[DFT (r2SCAN)] InAu3Sn in No. 59: average volume per atom = 21 A^3/atom
[DFT (PBEsol)] D019 Fe3Ga (10-10) surface in No. 194, 13.2 Å film: net spin moment = 1.6 μB/atom
[DFT (r2SCAN)] Ag2GeTe3 in No. 36: average volume per atom = 31 A^3/atom
[DFT (r2SCAN)] FePtNi in C2: DOS near EF (about ±0.2 eV) = 0.619 states/eV per atom, spin polarization near EF = -54.79 %, maximum site-projected spin moment = 3.253 μ_B